Calculations on orthorhombic Ni5Al3 (Cmmm) with RPBE//rev-vdW-DF2 (remark: not checked against measurements) yield a formation free energy at 200 °C including harmonic vibrational contributions of -0.535 eV/atom, a formation free energy at 300 °C including harmonic vibrational contributions of -0.533 eV/atom and a formation free energy at 400 °C including harmonic vibrational contributions of -0.531 eV/atom.

With LAK on r²SCAN geometries, we obtain for GaAs (F-43m) with Ge on 6.25% of the Ga sites (1.4×10²¹ cm⁻³) (periodic array of neutral dopants, at the undoped r2SCAN lattice, no spin-orbit coupling) (remark: not checked against measurements) an impurity scattering potential for electrons (rms matrix element times cell volume) at q = 1.11 Å⁻¹ and 0.41 eV from the conduction band edge of 91 eV Å³.

Calculations on germanium-doped Hf0.5Zr0.5O2, antipolar orthorhombic phase (Pbca), dopant concentration 6.25% of cation sites (stress-free, Hf15Zr15Ge2O64 SQS supercell, one configuration) with DFT-PBEsol (remark: not checked against measurements) yield a shortest cell edge in the pseudocubic setting of 5.000 Å, a median of the three pseudocubic lattice parameters of 5.046 Å and a pseudocubic long-axis length of 5.204 Å.

With PBE0-D3(BJ)//ωB97X-D3(BJ), we obtain for gaseous Ni(CO)3(PMe3) (name: tricarbonyl(trimethylphosphine)nickel) (remark: not checked against measurements; the double hybrid and the other functionals disagree; the ion is at best metastable; a dipole-bound anion wouldn't show in this basis) an electron affinity E(optimized neutral) − E(optimized anion) of -0.31 eV.

With HSE06-D3(BJ)//r²SCAN+rVV10, we obtain for the reaction SnH4(g) → SnH3* + H* (dissociative adsorption) at neighbouring atoms of two dimers in one row (bare Si and bare Si) on unpassivated, adsorbate-free Si(001) surface, 2×1 (A = 2.36 nm² per surface cell) (remark: not checked against measurements; a state with two lone dangling bonds may have a lower, spin-polarized form) an energy of reaction, from isolated reactants to product of -2.50 eV.

Calculations on OSiO* → SiO* + O* on the Si-terminated C54-TiSi2(111) surface with harmonic transition-state theory on RPBE//rev-vdW-DF2 (remark: the surface itself rearranges) yield a log10 of the forward rate constant in s⁻¹ at 200 °C of 6.2, a log10 of the forward rate constant in s⁻¹ at 300 °C of 7.4 and a log10 of the forward rate constant in s⁻¹ at 400 °C of 8.2.

With DFT (r2SCAN), we obtain for the asymmetric 31° grain boundary (-5 -3 4)/(-3 2 1) in θ-CuAl2 (remark: not checked against measurements) a grain boundary energy of 0.49 J/m².

With PBE0-D3(BJ)//ωB97X-D3(BJ), we obtain for the gas-phase dissociation GaMe(OAc) → Ga(OAc) + CH3 (remark: not checked against measurements) a ΔE_diss(0 K) of 1.10 eV.

Calculations on B substituting for C (BC) in beta-silicon carbide (charge state -1, free-carrier scattering neglected) with HSE06 (partly with r²SCAN force constants) + T-matrix and Boltzmann transport (remark: the same calculation in r2SCAN missed its lab check on dopants that give free carriers; the defect's scattering is probably a little low; the change in the bonds probably reaches beyond the atoms calculated) yield a κph (T = 300 K, n_def = 1 × 10¹⁷ cm⁻³) of 541 W m⁻¹ K⁻¹, a phonon thermal conductivity at 300 K and a defect density of 1 × 10¹⁸ cm⁻³ of 540 W m⁻¹ K⁻¹, a lattice thermal conductivity (LTC) with 1 × 10^19 defects/cm^3 at T = 300 K of 534 W m⁻¹ K⁻¹, a lattice thermal conductivity at 300 K for a defect concentration of 1 × 10²⁰ cm⁻³ of 482 W m⁻¹ K⁻¹ and a kL (300 K, defect conc. 1e21 cm⁻³) of 319 W m⁻¹ K⁻¹.

Calculations on an O atom (bonded to 2 Ga and 2 Zn at 1.81 to 2.44 Å) in amorphous In-Ga-Zn-O (In:Ga:Zn = 1:1:2) (pristine structure from quench run 2) with HSE06 on r²SCAN geometries (remark: such values missed their lab check; a learned potential made the glass) yield a ¹⁷O quadrupolar coupling constant C_Q of -3.01 MHz.

Calculations on lutetium-doped Al0.83Sc0.17N, hexagonal BN-like polymorph with planarity enforced, 4.17% cation-site doping (stress-free, Al38Sc8Lu2N48 SQS supercell, one configuration) with r²SCAN+rVV10 (remark: not checked against measurements) yield an energy relative to the wurtzite-type (B4) structure of 149.5 meV per formula unit.

Calculations on W substituting for Y (WY) in trigonal yttrium oxyfluoride with DFT (r2SCAN) yield a QTAIM charge of the W atom with the defect in the +3 charge state of 3.14 e, a QTAIM charge of the W atom with the defect in the +2 charge state of 2.78 e, a QTAIM charge of the W atom with the defect in the +1 charge state of 2.39 e, a QTAIM charge of the W atom with the defect in the -1 charge state of 1.39 e, a QTAIM charge of the W atom with the defect in the -2 charge state of 0.96 e and a QTAIM charge of the W atom with the defect in the -3 charge state of 0.58 e.